O on the N site (O_N) (site 2 of 6) in HfZr₂Ti₃N₆ [P3m1, No. 156] (16.7% O-doped) was studied in DFT (PBE), where its electronic density of states near the Fermi level (within about 0.4 eV) equals 0.404 states/eV per atom.